TlPdTeO6 (P-31c) | r2SCAN meta-GGA | atomic volume: 13.1 Å^3/atom
Tl<sub>2</sub>CrPaSe<sub>4</sub> (P2/m) | r²SCAN+rVV10 | atomic volume: 26.7 Å^3/atom
CrIr<sub>3</sub> (P6<sub>3</sub>/mmc) | r2SCAN meta-GGA | R at λ = 450 nm: 69 % | R at λ = 550 nm: 65 % | R at λ = 633 nm: 61 % | R at λ = 650 nm: 60 %
MnSc<sub>6</sub>O<sub>12</sub> (R-3) | r²SCAN+U | electron effective mass in the ab plane: 0.98 m_e | m<sub>e</sub>* along c: 2.0 m_e
SrCoPaO<sub>5</sub> (C2/c) | r²SCAN+U | mean atoms-in-molecules (AIM) basin volume for Sr: 18.0 Å3 | mean atoms-in-molecules (AIM) basin volume for Co: 10.3 Å3 | mean atoms-in-molecules (AIM) basin volume for Pa: 15.7 Å3 | mean atoms-in-molecules (AIM) basin volume for O: 16.2 Å3
Ba2Ca6Pt (Fm-3m) | r2SCAN meta-GGA | Ba magnetic moment: 0.08 μ_B
Tl<sub>4</sub>Ta<sub>2</sub>Se<sub>11</sub> (P-1) | r²SCAN+rVV10 | average Bader charge of Tl: 0.59 e | average Bader charge of Ta: 1.86 e | average Bader charge of Se: -0.55 e
Mg<sub>4</sub>In<sub>2</sub>Ga (Cmcm) | r2SCAN meta-GGA | Ga NQCC (absolute value): 35.4 MHz | Ga NQR frequency ν<sub>NQR</sub> (highest line): 19.9 MHz